Task: estimate the r2SCAN+rVV10 result for the etch step (*Ge)2(*GeH)GeF + H2O(g) → (*Ge)2GeF(OH) + *GeH2 (H2O breaking the Ge-Ge dimer bond) on Ge(100)-(2×1), with one H on each dimer atom (1.28 nm² cell) (remark: this method missed its lab check on barriers).
Answer: activation energy from the adsorbed state 1.12 eV